Calculated properties

Within DFT (PBEsol), the (010) facet of PbBi [P2_1/m] (9.0 Å slab) is found to have a N(E) within ~0.2 eV of EF of 0.420 states/eV per atom.
Within DFT (PBEsol), the (001) surface of TiSiGe [P2/c] (6.3 Å film) is found to have a N(E) within ~0.2 eV of EF of 0.483 states/eV per atom.
thallium tantalum selenide [I-43m] was studied in DFT (PBE), where its V/N equals 32.8 Å^3/atom.
The (110) facet of thortveitite-type yttrium pyrosilicate (16.3 Å slab) was studied in MACE-MPA-0+D3(BJ) (machine-learned potential), where its E_surf equals 1.25 J/m2.
A (11-20) film of GaAl2Sb3 (about 9 Å thick ({110} on the underlying cubic axes), with As for the outermost Sb) was studied in HSE06@PBE, where its CBM depth below vacuum equals 3.86 eV.
A neutral As_Sb center in Al3As2Sb [P3m1] (54 atoms/cell) was studied in r2SCAN meta-GGA, where its average outward relaxation of the first-neighbor shell around the defect equals -0.135 angstrom and its maximum change in position of a host atom equals 0.138 angstrom.
Within DFT (PBE), a F_O center in disilicon dinitride oxide [Cmc2_1] (1 out of 6) (remark: doubtful: it includes the strain energy of another functional's geometry) is found to have an energy of substitution of 3.61 eV.
A free-standing 2D crystal of MoSSe [P-3m1] (2 layers thick) was studied in PBE+D3(BJ), where its energy of cleavage equals 0.54 J/m2.